First-principles data

rev-vdW-DF2 predicts that the reaction IrCp(CO)2(g) + 12 H2O(g) → Ir(s) + 7 CO2(g) + 29/2 H2(g) (remark: this method missed its lab check, putting depositions too far uphill) has a ΔEel for the reaction of 3.55 eV, a ΔG_rxn (200 °C, each gas at 1 bar) of -3.01 eV, a ΔG_rxn (300 °C, each gas at 1 bar) of -3.85 eV and a ΔG_rxn (400 °C, each gas at 1 bar) of -4.74 eV.
optB88-vdW//rev-vdW-DF2 gives the reaction 3 Mo(PF3)6(g) + 1/3 Si3H8(g) → Mo3Si(s) + 18 PF3(g) + 4/3 H2(g) (remark: this method missed its lab check, putting depositions too far uphill) a ΔEel for the reaction of 8.21 eV, a ΔG_rxn (200 °C, each gas at 1 bar) of -5.45 eV, a ΔG_rxn (300 °C, each gas at 1 bar) of -8.01 eV and a ΔG_rxn (400 °C, each gas at 1 bar) of -10.53 eV.
RPBE//rev-vdW-DF2 gives the reaction Ru(acac)3(g) + Al(CH3)3(g) → RuAl(s) + Hacac(g) + 3/2 CH3CCC(CH3)O(g) + CH3CHO(g) + 3/2 CO(g) + 1/2 H2(g) + 2 CH4(g) (Hacac: acetylacetone (enol), acac: acetylacetonate) (remark: this method missed its lab check, putting depositions too far uphill) a ΔEel for the reaction of 1.38 eV, a ΔG_rxn (200 °C, each gas at 1 bar) of -3.13 eV, a ΔG_rxn (300 °C, each gas at 1 bar) of -3.98 eV and a ΔG_rxn (400 °C, each gas at 1 bar) of -4.82 eV.
rev-vdW-DF2 gives the reaction ScCp3(g) + 3 Al(CH3)3(g) → Al3Sc(s) + 24/5 CpH(g) + 33/5 H2(g) (remark: this method missed its lab check, putting depositions too far uphill) a ΔEel for the reaction of 6.17 eV, a ΔG_rxn (200 °C, each gas at 1 bar) of 1.64 eV, a ΔG_rxn (300 °C, each gas at 1 bar) of 0.92 eV and a ΔG_rxn (400 °C, each gas at 1 bar) of 0.20 eV.
r2SCAN+rVV10//rev-vdW-DF2 gives the reaction Co(iPr-dad)2(g) + SiH3CH3(g) → CoSi(s) + 2 CH3CH(CH3)NCCHNC(CH3)CH3(g) + 1/2 C2H4(g) + 4 H2(g) (iPr-dad: 1,4-diisopropyl-1,4-diazabutadiene) (remark: this method missed its lab check, putting depositions too far uphill) a ΔEel for the reaction of 4.17 eV, a ΔG_rxn (200 °C, each gas at 1 bar) of 0.32 eV, a ΔG_rxn (300 °C, each gas at 1 bar) of -0.34 eV and a ΔG_rxn (400 °C, each gas at 1 bar) of -1.01 eV.
r2SCAN+rVV10//rev-vdW-DF2 gives the reaction Co(Me-amd)2(g) + Al(C2H5)3(g) → CoAl(s) + 2 CH3CN(g) + 4 C2H4(g) + 2 HCN(g) + 9/2 H2(g) (Me-amd: N,N'-dimethylacetamidinate) (remark: this method missed its lab check, putting depositions too far uphill) a ΔEel for the reaction of 7.51 eV, a ΔG_rxn (200 °C, each gas at 1 bar) of -0.60 eV, a ΔG_rxn (300 °C, each gas at 1 bar) of -1.99 eV and a ΔG_rxn (400 °C, each gas at 1 bar) of -3.39 eV.
optB88-vdW//rev-vdW-DF2 predicts that the reaction 8 Al(CH3CH(CH2)CH3)3(g) + TaCl5(g) → Al3Ta(s) + 5 Al(CH3CH(CH2)CH3)2Cl(g) + 14 CH3C(CH2)CH3(g) + 7 H2(g) (remark: this method missed its lab check, putting depositions too far uphill) has a ΔEel for the reaction of 7.02 eV, a ΔG_rxn (200 °C, each gas at 1 bar) of -7.12 eV, a ΔG_rxn (300 °C, each gas at 1 bar) of -9.65 eV and a ΔG_rxn (400 °C, each gas at 1 bar) of -12.18 eV.
r2SCAN+rVV10//rev-vdW-DF2 predicts that the reaction 2 Ni(dmap)2(g) + SiH3N(CH3)2(g) → Ni2Si(s) + 4 CH3N(CH3)CH2C(CH3)O(g) + CH3NCH2(g) + 4 H2(g) (dmap: 1-dimethylamino-2-propoxide) (remark: this method missed its lab check, putting depositions too far uphill) has a ΔEel for the reaction of 2.64 eV, a ΔG_rxn (200 °C, each gas at 1 bar) of -3.23 eV, a ΔG_rxn (300 °C, each gas at 1 bar) of -4.26 eV and a ΔG_rxn (400 °C, each gas at 1 bar) of -5.30 eV.
rev-vdW-DF2 predicts that the reaction 3/2 [NiCl2]2(g) + SiCl4(g) + 5 H2(g) → Ni3Si(s) + 10 HCl(g) (remark: this method missed its lab check, putting depositions too far uphill) has a ΔEel for the reaction of -1.52 eV, a ΔG_rxn (200 °C, each gas at 1 bar) of -2.86 eV, a ΔG_rxn (300 °C, each gas at 1 bar) of -3.15 eV and a ΔG_rxn (400 °C, each gas at 1 bar) of -3.43 eV.
rev-vdW-DF2 predicts that the reaction 1/2 [RhCl(PF3)2]2(g) + 1/3 AlH3(N(CH3)3)(g) → Rh(s) + 1/3 AlCl3(g) + 1/3 N(CH3)3(g) + 2 PF3(g) + 1/2 H2(g) (remark: this method missed its lab check, putting depositions too far uphill) has a ΔEel for the reaction of 0.06 eV, a ΔG_rxn (200 °C, each gas at 1 bar) of -1.82 eV, a ΔG_rxn (300 °C, each gas at 1 bar) of -2.17 eV and a ΔG_rxn (400 °C, each gas at 1 bar) of -2.51 eV.
r2SCAN+rVV10//rev-vdW-DF2 predicts that the reaction RuCp2(g) + 15 H2(g) → Ru(s) + 10 CH4(g) (remark: this method missed its lab check, putting depositions too far uphill) has a ΔEel for the reaction of -13.36 eV, a ΔG_rxn (200 °C, each gas at 1 bar) of -8.24 eV, a ΔG_rxn (300 °C, each gas at 1 bar) of -7.66 eV and a ΔG_rxn (400 °C, each gas at 1 bar) of -7.02 eV.
rev-vdW-DF2 gives the reaction 2 Ru(C6H6)(chd)(g) + 9 SiH2Cl2(g) → Ru2Si3(s) + 4 C6H6(g) + 6 SiHCl3(g) + 8 H2(g) (chd: 1,3-cyclohexadiene) (remark: this method missed its lab check, putting depositions too far uphill) a ΔEel for the reaction of -5.88 eV, a ΔG_rxn (200 °C, each gas at 1 bar) of -10.15 eV, a ΔG_rxn (300 °C, each gas at 1 bar) of -10.90 eV and a ΔG_rxn (400 °C, each gas at 1 bar) of -11.66 eV.